compound	space group	system	functional	remark	result
bixbyite In2O3	Ia-3	Li on In's site, charge -1, spin 1/2, on the In site with 6 O at a mean 2.19 Å, about C1 symmetry, nucleus: In with 6 O at 2.13 to 2.26 Å, 2.26 Å from the atom with the most spin	hybrid DFT (HSE06)	this charge is never the stable one	¹¹⁵In nuclear quadrupole coupling constant 179 MHz; η 0.82; site spin magnetisation (Voronoi-cell integration) -0.006 electrons; atomic s spin population ρs (PAW sphere) -0.003 electrons; local p-channel spin population (PAW-sphere projection) -0.005 electrons; atomic d spin population ρd (PAW sphere) -0.001 electrons
amorphous In-Zn oxide (In:Zn = 1:3)	-	O atom (bonded to 1 In and 3 Zn; 2.92 Å from the defect) at an O vacancy holding two H (charge 0; as two H on metals; the missing O was bonded to 3 In and 1 Zn; nearest metals In at 2.1 Å, Zn at 2.1 Å, In at 2.2 Å, In at 2.6 Å and Zn at 2.9 Å)	DFT (r2SCAN)	such values missed their lab check; a learned potential made the glass	¹⁷O C_Q 2.50 MHz; quadrupole asymmetry parameter η 0.81
clean Cu(111) surface	-	reaction HfCp(NMe2)3 → C11H22HfN3* + H* (by C-H scission; HfCp(NMe2)3 = (cyclopentadienyl)tris(dimethylamido)hafnium) at a full inhibitor layer of hexafluoroacetylacetone (enol) (bound by Hhfac → C5HO2F6* + ½ H2; 2.7 per nm²), 1.48 nm² cell	r2SCAN+rVV10	an unconfirmed saddle; the inhibitors move aside, over an unknown barrier	dTS(C–H), reacting atoms 1.71 angstrom; dTS(H–Cu), reacting atoms 1.79 angstrom; dTS(C–Cu), reacting atoms 3.02 angstrom
1T-HfS₂	P3̄m1	Hf-site Ge (GeHf)	r2SCAN+rVV10	-	QTAIM charge of the Ge atom with the defect in the +2 charge state 1.42 e; QTAIM charge of the Ge atom with the defect in the 0 charge state 1.44 e; QTAIM charge of the Ge atom with the defect in the -1 charge state 1.23 e; QTAIM charge of the Ge atom with the defect in the -2 charge state 1.00 e
interstitial H in amorphous Ga-Zn oxide (Ga:Zn = 1:2)	-	Fermi level at the conduction band minimum, against ½H2	hybrid DFT (HSE06)	a learned potential made the glass; not checked against measurements; some of its traps are shallow in r2SCAN, and may ionise in a larger cell	site-to-site standard deviation of the formation energy in charge state -1 0.25 eV
amorphous Al2O3 on β-Ga2O3(-201)	-	O atom (bonded to 3 Al at 1.74 to 1.93 Å; 2.8 Å from the defect's centre; 3.5 Å into the amorphous Al2O3 from the interface) at an O vacancy (charge 0; 5.4 Å into the amorphous Al2O3 from the interface) in a stack	r2SCAN ΔSCF on HSE06 geometries	atoms' shifts narrowly missed their lab check; one small model of the interface; the glass has partly ordered; includes this model's interface dipole	core-level O 1s binding-energy shift (relative to the mean line inside the β-Ga2O3 without the defect) -0.28 eV
sinoite (Si₂ON₂)	-	Si-site Li (LiSi)	hybrid DFT (HSE06)	a further charge may be stable	highest stable defect charge state 3 e; lowest value of q among the stable charge states -3 e
reaction N2H4* → 2 NH2* on Ir(111) precovered with 1.9 (MeCp) per nm²	-	1.61 nm² cell	harmonic transition-state theory on optB88-vdW//rev-vdW-DF2	the same calculation in rev-vdW-DF2 missed its lab check on clean surfaces' barriers; any barrier to entering the layer is left out	log10 of the probability of reaction per impinging gas molecule at 300 °C, provided the layer does not block it 0.0
Mo(110) whose terrace holds 3.6 F atoms per nm²	-	etch step *MoOF2 + *F → MoOF3(g) (the Mo is an adatom, and takes F from the terrace), 1.12 nm² cell	rev-vdW-DF2//r2SCAN+rVV10	not checked against measurements; the open-shell product is less sure	overall activation barrier including product desorption (maximum energy increase from any state to a subsequent one) 4.28 eV
Al(C₂H₅)I₂ adsorbed on the (110) facet of Al₃Ta with Al as the terminating layer	-	-	optB88-vdW//rev-vdW-DF2	the same calculation in rev-vdW-DF2 missed its lab check on binding energies	Gibbs adsorption energy within the harmonic approximation at 200 °C and 10 Pa -0.80 eV; Gibbs adsorption energy within the harmonic approximation at 300 °C and 10 Pa -0.51 eV; Gibbs adsorption energy within the harmonic approximation at 400 °C and 10 Pa -0.23 eV
SiH3 adsorbed on β-Si3N4(0001) with 6.0 NH2 and 6.0 NH per nm²	-	coverage 0.67 per nm², intact	ωB97M-V//r2SCAN+rVV10	not checked against measurements	E_slab+ads − E_slab − E_ads,free -0.26 eV
surface-fluorinated monoclinic HfO₂(1̄11) (F coverage: 18.3 atoms/nm²)	-	ligand transfer F* + AlCl(CH3)2 → Cl* + AlF(CH3)2, which hands Cl to a top Hf atom (originally bonded to 5 F and 3 O; already with 2 Cl in place of as many F; already 2.8 Å from its original site), 1.31 nm² cell	ωB97M-V//r2SCAN+rVV10	r2SCAN+rVV10 missed its lab check on barriers; no saddle was found; the barrier from the intact adsorbed state is unknown; the starting surface has a lower form; the surface is metastable, as it has a lower form	overall activation barrier including product desorption (maximum energy increase from any state to a subsequent one) 1.70 eV